Simulation summary

Calculations on an O atom (bonded to 2 In and 2 Zn; to 2 In and 3 Zn without the defect; 2.66 Å from the defect) at an O vacancy holding one H (charge +1; as H on metal; the missing O was bonded to 1 In and 3 Zn; nearest metals Zn at 1.7 Å, Zn at 2.0 Å, Zn at 2.3 Å, In at 2.8 Å and In at 3.1 Å) in non-crystalline In-Zn oxide of metal composition In:Zn = 1:2 with r²SCAN (remark: such values missed their lab check; a learned potential made the glass; includes a lasting rearrangement of the glass) yield a ¹⁷O quadrupole coupling constant (C_Q) of 2.92 MHz and a η (EFG) of 0.50.

With r²SCAN, we obtain for an O atom (bonded to 1 In and 3 Zn; 3.15 Å from the defect) at interstitial H (charge -1; as H on metal; nearest metals Zn at 1.6 Å, Zn at 1.8 Å, Zn at 2.2 Å, Zn at 3.3 Å and Zn at 3.3 Å) in non-crystalline In-Zn oxide of metal composition In:Zn = 1:5 (remark: such values missed their lab check; a learned potential made the glass; usually not the lowest form at this charge; includes a lasting rearrangement of the glass) a ¹⁷O quadrupole coupling constant (C_Q) of -2.15 MHz and a η (EFG) of 0.89.

With HSE06 on r²SCAN geometries, we obtain for an O atom (bonded to 3 In; to 4 In without the defect; 3.63 Å from the defect) at an O vacancy (charge +2; the missing O was bonded to 2 In and 2 Ga; nearest metals Ga at 2.3 Å, Ga at 2.3 Å, In at 2.4 Å, In at 2.4 Å and In at 3.6 Å) in non-crystalline In-Ga oxide of metal composition In:Ga = 2:1 (remark: such values missed their lab check; a learned potential made the glass) a ¹⁷O quadrupole coupling constant (C_Q) of 4.22 MHz.

With HSE06 on r²SCAN geometries, we obtain for an O atom (bonded to 2 Ga and 1 Zn; 3.55 Å from the defect) at interstitial H (charge -1; as H on metal; nearest metals Zn at 1.6 Å, Zn at 1.7 Å, Ga at 3.2 Å, Ga at 3.2 Å and Ga at 3.5 Å) in amorphous Ga-Zn oxide (Ga:Zn = 1:1) (remark: such values missed their lab check; a learned potential made the glass; usually not the lowest form at this charge; includes a lasting rearrangement of the glass) a ¹⁷O quadrupole coupling constant (C_Q) of 4.91 MHz.

Calculations on an O atom (bonded to 3 Ga; 3.85 Å from the defect) at an O vacancy (charge +2; the missing O was bonded to 2 Ga and 1 Zn; nearest metals Zn at 1.7 Å, Ga at 2.2 Å, Ga at 2.6 Å, Ga at 3.1 Å and Zn at 3.1 Å) in non-crystalline Ga-Zn oxide of metal composition Ga:Zn = 2:1 with r²SCAN (remark: such values missed their lab check; a learned potential made the glass; includes a lasting rearrangement of the glass) yield a ¹⁷O quadrupole coupling constant (C_Q) of 5.88 MHz and a η (EFG) of 0.44.

Calculations on an O atom (bonded to 1 In and 2 Zn; to 2 In and 1 Zn without the defect; 2.63 Å from the defect) at an O vacancy with one H 2.3 Å away (charge +1; as H on metal; the missing O was bonded to 1 In, 1 Ga and 1 Zn; the metals nearest to the vacant site are In at 2.1 Å, Zn at 2.4 Å, Ga at 3.3 Å, In at 3.5 Å and Zn at 3.7 Å) in low-density a-InGaZnO<sub>4</sub> (ρ = 5.24 g/cm³) with LAK on r²SCAN geometries (remark: such values missed their lab check; a learned potential made the glass; includes a lasting rearrangement of the glass; the sign means little, as η is near 1) yield a ¹⁷O quadrupole coupling constant (C_Q) of -3.96 MHz.

Calculations on an O atom (bonded to 2 Ga and 1 Zn; 3.10 Å from the defect) at an O vacancy with one H 3.9 Å away (charge -1; as H on metal; the missing O was bonded to 4 Zn; the metals nearest to the vacant site are Zn at 1.6 Å, Zn at 1.8 Å, Zn at 1.9 Å, Zn at 2.1 Å and Zn at 2.9 Å) in amorphous Ga-Zn oxide (Ga:Zn = 1:2) with r²SCAN (remark: such values missed their lab check; a learned potential made the glass; it may ionize in a larger cell; metals trap two of the electrons, and in HSE06 such forms are almost never as stable as charge +1) yield a ¹⁷O quadrupole coupling constant (C_Q) of 4.29 MHz and a η (EFG) of 0.18.

Calculations on an O atom (neighbours Ga at 1.86 Å (which has 5 O), Ga at 1.98 Å (4 O), In at 2.07 Å (5 O); 2.44 Å from the defect) at interstitial H (charge -1; as H on metal; nearest metals Ga at 1.6 Å, Ga at 2.0 Å, Ga at 2.9 Å, Ga at 3.0 Å and In at 3.1 Å) in non-crystalline In-Ga oxide of metal composition In:Ga = 1:2 with LAK on r²SCAN geometries (remark: such values missed their lab check; a learned potential made the glass; usually not the lowest form at this charge) yield a ¹⁷O quadrupole coupling constant (C_Q) of 5.70 MHz and a η (EFG) of 0.11.

Calculations on an O atom (bonded to 3 Ga; 3.12 Å from the defect) at an O vacancy with one H 3.9 Å away (charge +1; as H on metal; the missing O was bonded to 3 Ga; the metals nearest to the vacant site are Ga at 1.8 Å, Ga at 2.1 Å, Ga at 2.4 Å, Ga at 2.9 Å and Ga at 3.2 Å) in non-crystalline Ga-Zn oxide of metal composition Ga:Zn = 5:1 with r²SCAN (remark: such values missed their lab check; a learned potential made the glass) yield a ¹⁷O quadrupole coupling constant (C_Q) of 5.85 MHz and a η (EFG) of 0.33.

Calculations on an O atom (neighbours Ga at 1.84 Å (which has 4 O), Zn at 1.88 Å (4 O), In at 2.23 Å (4 O); 3.18 Å from the defect) at an O vacancy holding one H (charge -1; as H on metal; the missing O was bonded to 2 In and 1 Ga; nearest metals In at 2.0 Å, In at 2.1 Å, Ga at 2.1 Å, Zn at 2.7 Å and Zn at 3.2 Å) in amorphous InGaZnO_x (In/Ga/Zn molar ratio 2/1/1) with r²SCAN (remark: such values missed their lab check; a learned potential made the glass; it may ionize in a larger cell; metals trap two of the electrons, and in HSE06 such forms are almost never as stable as charge +1) yield a ¹⁷O quadrupole coupling constant (C_Q) of 4.37 MHz and a η (EFG) of 0.81.

With r²SCAN with semicore states, we obtain for an O atom (bonded to 3 In and 1 Zn at 2.09 to 2.30 Å) in amorphous InGaZnO_x (In/Ga/Zn molar ratio 3/1/1) (melt-quench model no. 7, without defects) (remark: such values missed their lab check; a learned potential made the glass) a ¹⁷O quadrupole coupling constant (C_Q) of -2.35 MHz.

Calculations on an O atom (bonded to 3 In; 3.23 Å from the defect) at an O vacancy (charge 0; the missing O was bonded to 4 In; nearest metals In at 1.6 Å, In at 1.9 Å, In at 2.0 Å, In at 2.7 Å and In at 3.6 Å) in amorphous In-Ga-Zn oxide (In:Ga:Zn = 4:1:1) with HSE06 on r²SCAN geometries (remark: such values missed their lab check; a learned potential made the glass) yield a ¹⁷O quadrupole coupling constant (C_Q) of 5.67 MHz.

With LAK on r²SCAN geometries, we obtain for an O atom (bonded to 3 Ga; 3.65 Å from the defect) at interstitial H (charge +1; as a hydroxyl; nearest metals Ga at 2.3 Å, Ga at 2.5 Å, Ga at 2.5 Å, Ga at 2.7 Å and Ga at 3.2 Å) in amorphous In-Ga oxide (In:Ga = 1:5) (remark: such values missed their lab check; a learned potential made the glass) a ¹⁷O quadrupole coupling constant (C_Q) of 5.18 MHz.

Calculations on an O atom (bonded to 2 In and 1 Ga; to 3 In and 1 Ga without the defect; 3.59 Å from the defect) at an O vacancy holding two H (charge +2; as one H on metal and a hydroxyl; the missing O was bonded to 1 Ga and 3 Zn; nearest metals Zn at 1.9 Å, Zn at 2.0 Å, Zn at 2.3 Å, Ga at 3.1 Å and Zn at 3.4 Å) in amorphous InGaZnO_x (In/Ga/Zn molar ratio 2/1/3) with LAK on r²SCAN geometries (remark: such values missed their lab check; a learned potential made the glass; the sign means little, as η is near 1) yield a ¹⁷O quadrupole coupling constant (C_Q) of 4.33 MHz.

With LAK on r²SCAN geometries, we obtain for an O atom (bonded to 2 In and 1 Zn at 1.90 to 2.08 Å) in non-crystalline In-Zn oxide of metal composition In:Zn = 2:1 (melt-quench model no. 7, without defects) (remark: such values missed their lab check; a learned potential made the glass) a ¹⁷O quadrupole coupling constant (C_Q) of 4.83 MHz.

Calculations on an O atom (bonded to 1 Ga and 3 Zn at 1.85 to 2.20 Å) in amorphous InGaZnO_x (In/Ga/Zn molar ratio 3/2/1) (melt-quench model no. 6, without defects) with LAK on r²SCAN geometries (remark: such values missed their lab check; a learned potential made the glass; the sign means little, as η is near 1) yield a ¹⁷O quadrupole coupling constant (C_Q) of -3.04 MHz.

Calculations on an O atom (bonded to 4 In; 2.70 Å from the defect) at an O vacancy holding one H (charge -1; as H on metal; the missing O was bonded to 4 In; nearest metals In at 1.7 Å, In at 2.3 Å, In at 2.4 Å, In at 2.7 Å and In at 3.2 Å) in amorphous In-Ga oxide (In:Ga = 3:1) with r²SCAN (remark: such values missed their lab check; a learned potential made the glass; it may ionize in a larger cell; metals trap two of the electrons, and in HSE06 such forms are almost never as stable as charge +1) yield a ¹⁷O quadrupole coupling constant (C_Q) of 2.96 MHz and a η (EFG) of 0.55.

With r²SCAN, we obtain for an O atom (bonded to 4 In; 2.98 Å from the defect) at an O vacancy holding one H (charge +1; as H on metal; the missing O was bonded to 4 In; nearest metals In at 2.3 Å, In at 2.4 Å, In at 2.5 Å, In at 2.6 Å and In at 3.5 Å) in non-crystalline In<sub>2</sub>O<sub>3</sub> (remark: such values missed their lab check; a learned potential made the glass) a ¹⁷O quadrupole coupling constant (C_Q) of -2.84 MHz and a η (EFG) of 0.85.

Calculations on an O atom (bonded to 2 In, 1 Ga and 1 Zn at 1.85 to 2.24 Å) in amorphous InGaZnO_x (In/Ga/Zn molar ratio 2/3/1) (melt-quench model no. 3, without defects) with LAK on r²SCAN geometries (remark: such values missed their lab check; a learned potential made the glass) yield a ¹⁷O quadrupole coupling constant (C_Q) of -2.56 MHz.

With LAK on r²SCAN geometries, we obtain for an O atom (bonded to 1 In and 3 Zn; 3.58 Å from the defect) at an O vacancy holding one H (charge +1; as H on metal; the missing O was bonded to 1 Ga and 3 Zn; nearest metals Ga at 1.7 Å, Zn at 2.0 Å, Zn at 2.1 Å, Zn at 2.6 Å and Zn at 3.4 Å) in amorphous InGaZnO_x (In/Ga/Zn molar ratio 1/3/6) (remark: such values missed their lab check; a learned potential made the glass) a ¹⁷O quadrupole coupling constant (C_Q) of -2.63 MHz.

With LAK on r²SCAN geometries, we obtain for an O atom (bonded to 2 In and 2 Zn; 3.47 Å from the defect) at interstitial H (charge -1; as a hydroxyl; nearest metals Zn at 2.5 Å, Zn at 2.6 Å, Zn at 2.7 Å, In at 2.9 Å and Zn at 3.2 Å) in non-crystalline In-Zn oxide of metal composition In:Zn = 1:1 (remark: such values missed their lab check; a learned potential made the glass; it may ionize in a larger cell; metals trap two of the electrons, and in HSE06 such forms are almost never as stable as charge +1) a ¹⁷O quadrupole coupling constant (C_Q) of -1.59 MHz.

Calculations on an O atom (bonded to 3 In and 1 Zn; 3.14 Å from the defect) at an O vacancy (charge 0; the missing O was bonded to 3 In; nearest metals In at 1.7 Å, In at 1.8 Å, In at 2.1 Å, In at 3.5 Å and In at 3.8 Å) in amorphous In-Zn oxide (In:Zn = 5:1) with r²SCAN (remark: such values missed their lab check; a learned potential made the glass; it may ionize in a larger cell) yield a ¹⁷O quadrupole coupling constant (C_Q) of 1.47 MHz and a η (EFG) of 0.30.

With HSE06 on r²SCAN geometries, we obtain for an O atom (bonded to 1 In and 3 Zn; 3.00 Å from the defect) at an O vacancy holding one H (charge -1; as H on metal; the missing O was bonded to 2 In and 2 Zn; nearest metals Zn at 1.9 Å, In at 1.9 Å, Zn at 2.1 Å, In at 2.4 Å and Zn at 2.7 Å) in non-crystalline In-Zn oxide of metal composition In:Zn = 1:3 (remark: such values missed their lab check; a learned potential made the glass; it may ionize in a larger cell; metals trap two of the electrons, and in HSE06 such forms are almost never as stable as charge +1) a ¹⁷O quadrupole coupling constant (C_Q) of 2.65 MHz.

Calculations on an O atom (neighbours Ga at 1.87 Å (which has 4 O), Ga at 1.88 Å (4 O), In at 2.16 Å (5 O); 2.72 Å from the defect) at an O vacancy (charge +2; the missing O was bonded to 2 In and 1 Ga; nearest metals In at 2.2 Å, Ga at 2.8 Å, In at 3.0 Å, Zn at 3.2 Å and Ga at 3.3 Å) in amorphous InGaZnO_x (In/Ga/Zn molar ratio 1/3/2) with LAK on r²SCAN geometries (remark: such values missed their lab check; a learned potential made the glass) yield a ¹⁷O quadrupole coupling constant (C_Q) of 6.21 MHz and a η (EFG) of 0.18.

With LAK on r²SCAN geometries, we obtain for an O atom (bonded to 3 Ga; 2.29 Å from the defect) at interstitial H (charge +1; as a hydroxyl; nearest metals Ga at 2.4 Å, Ga at 2.4 Å, Ga at 2.8 Å, Zn at 2.9 Å and Ga at 3.0 Å) in amorphous InGaZnO_x (In/Ga/Zn molar ratio 1/4/1) (remark: such values missed their lab check; a learned potential made the glass) a ¹⁷O quadrupole coupling constant (C_Q) of 4.64 MHz.

Calculations on an O atom (bonded to 1 Ga and 2 Zn; to 1 Ga and 3 Zn without the defect; 2.61 Å from the defect) at an O vacancy holding one H (charge -1; as H on metal; the missing O was bonded to 1 Ga and 3 Zn; nearest metals Zn at 1.6 Å, Zn at 2.2 Å, Zn at 2.2 Å, Ga at 2.3 Å and Zn at 3.3 Å) in amorphous Ga-Zn oxide (Ga:Zn = 1:5) with LAK on r²SCAN geometries (remark: such values missed their lab check; a learned potential made the glass; it may ionize in a larger cell; metals trap two of the electrons, and in HSE06 such forms are almost never as stable as charge +1) yield a ¹⁷O quadrupole coupling constant (C_Q) of 5.40 MHz.

With r²SCAN with semicore states, we obtain for an O atom (bonded to 2 In and 1 Ga at 1.84 to 2.13 Å) in amorphous In-Ga-Zn oxide (In:Ga:Zn = 1:1:2) (defect-free, quenched sample 7) (remark: such values missed their lab check; a learned potential made the glass) a ¹⁷O quadrupole coupling constant (C_Q) of 5.12 MHz.

Calculations on an O atom (bonded to 2 In and 2 Zn; 2.21 Å from the defect) at an O vacancy (charge +2; the missing O was bonded to 2 In and 2 Zn; nearest metals Zn at 2.1 Å, In at 2.2 Å, In at 2.3 Å, Zn at 2.4 Å and Zn at 3.2 Å) in amorphous In-Ga-Zn oxide (In:Ga:Zn = 5:1:6) with r²SCAN (remark: such values missed their lab check; a learned potential made the glass) yield a ¹⁷O quadrupole coupling constant (C_Q) of 3.65 MHz and a η (EFG) of 0.37.

With r²SCAN with semicore states, we obtain for an O atom (bonded to 4 In at 2.06 to 2.58 Å) in amorphous InGaZnO_x (In/Ga/Zn molar ratio 10/1/1) (melt-quench model no. 5, without defects) (remark: such values missed their lab check; a learned potential made the glass) a ¹⁷O quadrupole coupling constant (C_Q) of -1.32 MHz.

Calculations on an O atom (bonded to 1 In, 1 Ga and 2 Zn; 3.12 Å from the defect) at interstitial H (charge +1; as a hydroxyl; nearest metals Zn at 2.4 Å, Ga at 2.4 Å, In at 2.4 Å, In at 2.5 Å and Zn at 2.6 Å) in amorphous InGaZnO_x (In/Ga/Zn molar ratio 5/1/3) with HSE06 on r²SCAN geometries (remark: such values missed their lab check; a learned potential made the glass) yield a ¹⁷O quadrupole coupling constant (C_Q) of 2.33 MHz.